compound & case & functional & remark & result \\
\hline
pristine Rh(111) & ordered monolayer of the phosphonic acid C12H27O3P (R-PO(OH)2 → RPO3* + H2, R = dodecyl), 4.6 molecules per nm², 2 per cell & rev-vdW-DF2 & not checked against measurements & per-molecule reaction energy ΔEr (from the uncoated surface and gaseous reactant, ΔEr < 0 favorable) -1.70 eV; reaction energy per unit area relative to the uncoated surface and gas-phase molecules (negative = favorable) -7.8 eV/nm²; work function of the surface without the monolayer 5.46 eV \\
bare (10-10)-oriented AlN surface & ordered monolayer of the alcohol C12H26O (R-OH → RO* + H*, R = dodecyl, H* on a surface anion), 3.24 molecules per nm², 1 per cell & optB88-vdW on rev-vdW-DF2 geometries & not checked against measurements & per-molecule reaction energy ΔEr (from the uncoated surface and gaseous reactant, ΔEr < 0 favorable) -4.54 eV \\
hydroxylated α-Al2O3(1-102), with 4.1 terminal OH and 4.1 bridging OH per nm² & ordered monolayer of the silanetriol C18H40O3Si (O-H* + R-Si(OH)3 → O-Si(OH)2R* + H2O, R = octadecyl), 4.11 molecules per nm², 1 per cell & optB88-vdW on rev-vdW-DF2 geometries & not checked against measurements; the silanes aren't cross-linked & per-molecule reaction energy ΔEr (from the uncoated surface and gaseous reactant, ΔEr < 0 favorable) -3.87 eV \\
bare rutile GeO2(110) & ordered monolayer of the sulfonic acid C12H26O3S (R-SO3H → RSO3* + H*, R = dodecyl, H* on a surface anion), 2.8 molecules per nm², 1 per cell & BEEF-vdW on rev-vdW-DF2 geometries & not checked against measurements; sensitive to the slab's thickness & per-molecule reaction energy ΔEr (from the uncoated surface and gaseous reactant, ΔEr < 0 favorable) -2.62 eV \\
pristine Ag(111) & ordered monolayer of the alkyne C6H10 (R-C≡CH → RCC* + ½ H2, R = butyl), 4.63 molecules per nm², 1 per cell & optB88-vdW on rev-vdW-DF2 geometries & not checked against measurements & per-molecule reaction energy ΔEr (from the uncoated surface and gaseous reactant, ΔEr < 0 favorable) -0.46 eV \\
pristine Ta(110) & ordered monolayer of the thiol C11H25NS (R-SH → RS* + ½ H2, R = 11-aminoundecyl), 5.21 molecules per nm², 2 per cell & r2SCAN+rVV10 on rev-vdW-DF2 geometries & not checked against measurements & per-molecule reaction energy ΔEr (from the uncoated surface and gaseous reactant, ΔEr < 0 favorable) -3.88 eV; work function of the surface without the monolayer 5.02 eV \\
bare monoclinic ZrO2(-111) & ordered monolayer of the carboxylic acid C7HF5O2 (R-COOH → RCOO* + H*, R = pentafluorophenyl, H* on a surface anion), 2.25 molecules per nm², 1 per cell & BEEF-vdW on rev-vdW-DF2 geometries & not checked against measurements & per-molecule reaction energy ΔEr (from the uncoated surface and gaseous reactant, ΔEr < 0 favorable) -2.28 eV \\
uncovered (10-10) surface of hexagonal wurtzite-type ZnO & ordered monolayer of the alcohol C10H5F17O (R-OH → RO* + H*, R = 1H,1H,2H,2H-perfluorodecyl, H* on a surface anion), 2.39 molecules per nm², 2 per cell & rev-vdW-DF2 & not checked against measurements; protons moved, so the layer isn't quite the equation's product & per-molecule reaction energy ΔEr (from the uncoated surface and gaseous reactant, ΔEr < 0 favorable) -1.96 eV; reaction energy per unit area relative to the uncoated surface and gas-phase molecules (negative = favorable) -4.7 eV/nm² \\
pristine Al(111) & ordered monolayer of the carboxylic acid C8H8O2 (R-COOH → RCOO* + ½ H2, R = benzyl), 4.84 molecules per nm², 2 per cell & r2SCAN+rVV10 on rev-vdW-DF2 geometries & not checked against measurements; a thicker slab binds a little more weakly & per-molecule reaction energy ΔEr (from the uncoated surface and gaseous reactant, ΔEr < 0 favorable) -2.16 eV \\
bare tetragonal SrTiO3(001), TiO2-ended & ordered monolayer of the phosphonic acid C18H39O3P (R-PO(OH)2 → RPO3H* + H*, R = octadecyl, H* on a surface anion), 4.95 molecules per nm², 3 per cell & r2SCAN+rVV10 on rev-vdW-DF2 geometries & not checked against measurements & per-molecule reaction energy ΔEr (from the uncoated surface and gaseous reactant, ΔEr < 0 favorable) -4.15 eV \\
hydroxylated monoclinic HfO2 (-111) carrying terminal OH at 2.3 nm⁻² and bridging OH at 2.3 nm⁻² & ordered monolayer of the aminosilane C12H29NSi (O-H* + R-SiMe2(NMe2) → O-SiMe2R* + HNMe2, R = octyl), 2.29 molecules per nm², 1 per cell & r2SCAN+rVV10 on rev-vdW-DF2 geometries & not checked against measurements & per-molecule reaction energy ΔEr (from the uncoated surface and gaseous reactant, ΔEr < 0 favorable) -1.58 eV \\
bare Mo(110) & ordered monolayer of the phosphonic acid C7H9O3P (R-PO(OH)2 → RPO3H* + ½ H2, R = benzyl), 4.09 molecules per nm², 2 per cell & BEEF-vdW on rev-vdW-DF2 geometries & not checked against measurements & per-molecule reaction energy ΔEr (from the uncoated surface and gaseous reactant, ΔEr < 0 favorable) -2.53 eV; work function of the surface without the monolayer 4.80 eV \\